Q: What does PBE give for BaB2O3F2 (P21)?
A: The average volume per atom is 11.3 Å3/atom.